| crystal | space group | functional | density of states within about 0.2 eV of the Fermi energy [states/eV per atom] | G_H [GPa] | Young's modulus (Voigt–Reuss–Hill average) [GPa] | stiffness matrix element C11 [GPa] | stiffness matrix element C12 [GPa] | stiffness matrix element C13 [GPa] |
|---|---|---|---|---|---|---|---|---|
| RhIr₄Al₅ | P4/mmm, No. 123 | PBEsol | 0.219 | 118.9 | 306.1 | 375.5 | 165.9 | 178.0 |